DFT results

## Zr4CrN5 (zirconium chromium nitride) (R-3m, #166)
PBEsol+DMFT results
largest persistent d-electron local moment in the paramagnet: 2.405 μ_B
largest unscreened (instantaneous) d-shell local moment: 2.749 μ_B

## TiMo2TaTe8 (titanium molybdenum tantalum telluride) (P-6m2, #187)
DFT (LDA) results
remark: doubtful: it includes the strain energy of another functional's geometry
formation energy: -0.32 eV atom⁻¹

## Al2Cd2SiGeO8F2 (C2, #5), -1.6% uniaxial strain along [010]
DFT-HSE06 results
longest Al bond length in the first coordination shell: 1.894 Å
strain averaged over the two transverse directions: 0.582 %

## CdHgSeTe (P-4m2, #115)
DFT-r2SCAN results
mass density: 6.682 g/cm^3
mean nearest-neighbour distance: 2.741 Å
length of lattice vector a: 4.521 Å
lattice parameter c: 12.63 Å
mean Cd-site bond distance (CN = 4): 2.751 Å

## NaGaTe2 (sodium gallium telluride) (Cccm, #66)
WC results
calculated bandgap energy: 0.42 eV

## NiTa2Cl12 (nickel tantalum chloride) (P-1, #2)
r2SCAN+rVV10 results
remark: doubtful
directionally averaged hole effective mass (harmonic mean): 3.659 m0

## B2 ScAg, +1% biaxial strain in the (001) plane
DFT-PBEsol results
lowest optical phonon frequency at Γ (imaginary shown as negative): 171.2 cm^-1

## CaBrCl (Cmmm, #65)
GW (G0W0@PBE) results
calculated smallest valence-to-conduction band gap at the same k-point: 7.722 eV

## Pt4B (platinum boride) (R-3m, #166)
SCAN results
DOS within ~0.2 eV of E_F: 0.578 states/eV per atom

## InZn2PN4 (I-4, #82)
MACE-MPA-0 (machine-learned potential) results
lowest optical phonon frequency at Γ (imaginary shown as negative): 139.1 cm^-1

## ZnY2SiN4 (I-42m)
DFT-HSE06 results
calculated bandgap energy: 1.91 eV

## Tl2BaSe2O8 (R-3m, #166)
DFT-r2SCAN results
calculated bandgap energy: 4.15 eV

## Mg2Ga2S5 (magnesium gallium sulfide) (P-3m1, #164), +1% biaxial strain in the (0001) plane
HSE06+D3 results
out-of-plane strain ε_⊥ for the (0001) orientation: -0.439 %

## Ba2Au6MgTl5 (Pm)
PET-MAD-S 1.6 (machine-learned potential) results
formation energy: -0.42 eV atom⁻¹

## CH3Cl3Sn (Pnma, #62)
vdW-DF-cx results
electron band mass: 0.91 m0

## hexagonal La2O3 (P-3m1), +1% biaxial strain in the (11-20) plane
PET-OMat-S (machine-learned potential) results
E_strained − E_unstrained: 1.498 meV atom⁻¹
avg. in-plane stress (+ = tension): 1.417 GPa

## La4RhCu3 (Pmm2)
DFT-r2SCAN results
lowest optical phonon frequency at Γ (imaginary shown as negative): 29.37 cm^-1

## C16H12N8Te2 (P-1, #2)
r2SCAN+D3(BJ)-ATM results
average volume per atom: 11.3 Å^3/atom

## PdPt2AgO6 (palladium platinum silver oxide) (Cmmm, #65), +2.4% biaxial strain in the (001) plane
DFT-r2SCAN results
average volume per atom: 12.0 Å^3/atom

## MgZr3Pt2 (P4/mmm)
DFT-r2SCAN results
DOS within ~0.2 eV of E_F: 0.875 states/eV per atom
Voigt–Reuss–Hill shear modulus: 33.29 GPa
E_Hill: 91.81 GPa
elastic stiffness c11: 170.7 GPa
elastic stiffness c12: 132.1 GPa
elastic stiffness c13: 99.99 GPa

## BaPbMnO4 (barium lead manganese oxide) (I4mm, #107)
DFT-PBEsol results
remark: doubtful: it relaxed to a cell whose proportions differ from the given one's by over 8%
directionally averaged hole effective mass (harmonic mean): 0.964 m0
largest normal-mode wavenumber at the simulation cell's Brillouin-zone center: 706.1 cm^-1
highest spin moment of any atom: 2.353 μ_B

## Ga3AlBP5 (R3m)
DFT (LDA) results
average volume per atom: 18.1 Å^3/atom

## FeCo2Ni (I-4m2)
DFT-r2SCAN results
DOS within ~0.2 eV of E_F: 0.695 states/eV per atom
mean Fermi velocity ⟨v_F⟩: 4.041 10⁵ m/s
spin polarisation near the Fermi level: -62.58 %
highest spin moment of any atom: 2.952 μ_B
M_orb for the most magnetic atomic species: 0.053 μ_B

## Pb2SnMgTe4 (lead tin magnesium telluride) (C2/m, #12)
DFT-r2SCAN results
remark: doubtful: it includes the strain energy of another functional's geometry
formation energy: -0.55 eV atom⁻¹